Q: What does harmonic transition-state theory on r²SCAN+rVV10//rev-vdW-DF2 give for the elementary step CH2CN* + O* → CHCN* + OH* on Mo(110) (remark: the same calculation in rev-vdW-DF2 missed its lab check on barriers)?
A: The base-10 logarithm of the per-site forward rate constant in s⁻¹ at 200 °C and unit coverages is -4.0, the base-10 logarithm of the per-site forward rate constant in s⁻¹ at 300 °C and unit coverages is -1.0, the base-10 logarithm of the per-site forward rate constant in s⁻¹ at 400 °C and unit coverages is 1.1 and the log10 of the reverse rate constant in s⁻¹ at 300 °C, per site at unit coverages is 5.7.